Compound & Space group & System & Functional & Remark & Result \\
\hline
WTi3Mo2C6 & C2/m & (100) surface, 9.2 Å film & PET-OMat-S (machine-learned potential) & - & specific surface energy 2.66 J/m^2 \\
orthorhombic V$_{3}$SiC (1 1 0) surface & Cmcm, No. 63 & 11.5 Å film & GGA-PBEsol & - & WF 3.76 eV \\
NbSe2 & P-6m2 & Ge substituting for Se (site 4 of 4), 1 in 24 & rVV10 & - & energy of substitution 2.37 eV \\
SnTiHfS6 & R3 & - & r²SCAN+D3(BJ) & - & a 6.198 angstrom; lattice constant c 17.60 angstrom \\
orthorhombic Ca$_{2}$SnSe$_{4}$ & Cmmm, No. 65 & neutral Se antisite on the Sn site (SeSn), 28-atom cell & HSE & - & theoretical maximum gap around the Fermi energy 1.612 eV; theoretical gap between the highest occupied and lowest unoccupied levels 1.612 eV \\
tetragonal Ti$_{2}$NbCN$_{2}$ (0 0 1) surface & I4/mmm, No. 139 & 12.8 Å film & r²SCAN & - & specific surface energy 1.42 J/m^2 \\
orthorhombic MnCo$_{5}$Ga$_{6}$ (0 0 1) surface & Immm, No. 71 & 12.0 Å film & r²SCAN+rVV10 & - & electronic DOS in a window of about ±0.2 eV centered on the Fermi energy 0.390 states/eV per atom; spin polarization ratio near the Fermi energy 0.56 %; highest spin moment of any atom 3.515 μB \\
rhombohedral Ca$_{3}$Au$_{4}$ & R$\bar{3}$, No. 148 & Zn incorporated on the Au sublattice (ZnAu) (site 1 of 3), 1 in 16 & r²SCAN & - & a 13.81 angstrom; lattice constant c 5.897 angstrom; avg. dopant–NN distance (8 neighbors) 2.956 angstrom; change in average atomic volume 0.020 % \\
monoclinic Pb$_{4}$Cd$_{3}$SnSe$_{8}$ & Pm, No. 6 & neutral vacancy on the Cd sublattice (VCd) (site 1 of 3), 32-atom cell, from the pure elements & GGA-PBEsol & - & ΔE$_{f}$ 1.25 eV \\
Nb6CP2 & C2/m & Ti substituting for Nb (14-fold site), 1 in 18 & r²SCAN+SOC & - & electronic DOS in a window of about ±0.4 eV centered on the Fermi energy 0.429 states/eV per atom \\
tetragonal Dy$_{2}$CuGa & P4/mmm, No. 123 & - & GGA-PBEsol & not the ground state & a 3.452 angstrom; lattice constant c 7.056 angstrom; density ρ 9.052 g/cm^3; mean nearest-neighbour (NN) spacing 2.992 angstrom; minimum atomic pair distance r$_{min}$ 2.972 angstrom \\
orthorhombic Cs$_{4}$AuBr$_{3}$ & Cmmm, No. 65 & neutral vacancy on the Au sublattice (VAu), 32-atom cell & GGA-PBEsol & - & total magnetization of the cell 1 μB; highest spin moment of any atom 0.021 μB \\
Ag3Cu2Al & P3m1 & neutral Cu vacancy (site 1 of 2), 24-atom cell & GGA-PBEsol & - & electronic DOS in a window of about ±0.4 eV centered on the Fermi energy 0.286 states/eV per atom \\
monoclinic AgCu$_{3}$Au$_{4}$Sn$_{4}$ (0 1 0) surface & C2/m, No. 12 & 6.5 Å film & HSE & doubtful: it includes the strain energy of another functional's geometry & specific surface energy 0.65 J/m^2 \\
hexagonal Ni$_{7}$Ge & P$\bar{6}$m2, No. 187 & - & r²SCAN & - & a 4.951 angstrom; lattice constant c 4.074 angstrom \\
tetragonal TaNbSn$_{4}$ & I4/mcm, No. 140 & As incorporated on the Sn sublattice (AsSn), 1 in 16 & HSE & - & energy of substitution -0.36 eV \\
orthorhombic Mn$_{3}$AlB$_{4}$ & Pmmm, No. 47 & neutral Al antisite on the B site (AlB) (3-fold site), 32-atom cell & r²SCAN & doubtful: the cell may not be fully relaxed & total magnetization of the cell 15.57 μB; highest spin moment of any atom 2.031 μB \\
rhombohedral LaFe$_{2}$Si (11$\bar{2}$0) surface & R3m, No. 160 & 7.8 Å film & GGA-PBEsol & - & magnetic moment per atom 0.69 μB/atom \\
Pt2AuAg8 & C2/m & - & PET-OMAD-S (machine-learned potential) & - & cell volume per atom 16.3 Å³ per atom \\
Ag5F6 & C2/m & - & SOGGA & - & electronic DOS in a window of about ±0.4 eV centered on the Fermi energy 0.472 states/eV per atom \\
rhombohedral CsRhSe$_{2}$ & R3m, No. 160 & neutral vacancy on the Se sublattice (VSe) (site 1 of 2), 28-atom cell, from the pure elements & GGA-PBEsol & - & ΔE$_{f}$ 2.68 eV \\
TaNbMoRh & F-43m & - & r²SCAN & - & a 6.381 angstrom \\
K2CdPbO4 & P2/m & - & BLYP & - & theoretical energy gap 0.80 eV \\
orthorhombic V$_{2}$TiMoS$_{8}$ & Pmm2, No. 25 & - & DFT-LDA & - & electronic DOS in a window of about ±0.4 eV centered on the Fermi energy 0.547 states/eV per atom; spin polarization ratio near the Fermi energy 9.92 %; highest spin moment of any atom 0.725 μB \\